Simulation summary

| compound | symmetry | case | method | remark | result | lab value |
|---|---|---|---|---|---|---|
| manganese sulfide | P4_2/mnm | at 10 gigapascals | PBEsol | - | unit-cell edge length a 6.525 Å; lattice constant c 2.977 Å; crystallographic density Dx 4.559 g/cm^3; average nearest-neighbour interatomic distance 2.164 Å; d_min(Mn–first shell) 2.163 Å; distance from Mn to its farthest first-shell neighbor 2.181 Å | MnS (cubic) at ambient pressure: density = 3.99 g/cm³ (298 K) |
| HfScIr2 | P4_2/mmc | - | optB88-vdW | doubtful: the cells may differ in a second way, such as a distortion that only some of them made, so their differences needn't come from the stated change | average DOS within approximately ±0.4 eV of the Fermi level 0.698 states/eV per atom | - |
| KNbS2 | P-6m2 | - | HSE06 | - | bulk modulus B0 78 GPa | - |
| LiAgBa2Te2F2 | P-4m2 | - | DD-r2SCANH | - | calculated lowest direct bandgap 3.530 eV | - |
| InRuO3 | Pnma | - | TM | - | average DOS within approximately ±0.4 eV of the Fermi level 0.465 states/eV per atom; electron spin polarization in an energy window around EF -47.69 %; maximum spin magnetic moment on a single atom 0.786 μ_B | - |
| AgPbOBr | P4/nmm | at 4 GPa | rVV10 | - | calculated bandgap 0.17 eV | - |
| NaClF | I4/mmm | - | r2SCAN-L | - | V/N 16.8 Å3/atom | - |
| C52H46O4 | P-1 | at 1 gigapascals | HSE06+D3(BJ) | - | calculated bandgap 2.55 eV | - |
| MgSc2N | P6_3/mmc | +1.5% biaxial strain parallel to (0001) | HSE06 | - | average DOS within approximately ±0.2 eV of the Fermi level 0.687 states/eV per atom | - |
| C38-type manganese aluminum germanide | - | +1% uniaxial deformation along [100] | HSE06 | doubtful | energy difference ΔE with respect to the unstrained lattice 0.602 meV atom⁻¹; longitudinal stress in uniaxial tension (+) or compression (−) 1.061 GPa | - |
| CB4Cl6O | R3m | at 1 gigapascals | DD-RSH-CAM | - | calculated lowest direct bandgap 7.266 eV | - |
| Ti5CrMn6 | Immm | at 7.5 gigapascals | vdW-DF-C09 | - | V/N 12.0 Å3/atom | - |
| ThCuPO | P4/nmm | - | PBEsol | - | ΔEf -2.08 eV/atom | - |
| CsSe3 | P-1 | using the CsS3 cell parameters | HSE06 | - | calculated lowest direct bandgap 1.268 eV | - |
| La2Au6Si | P-3m1 | - | HISS | - | V/N 21.4 Å3/atom | - |
| OsRuFe2P4 | Pm | - | MACE-MPA-0 (machine-learned potential) | - | ΔEf -0.49 eV/atom | - |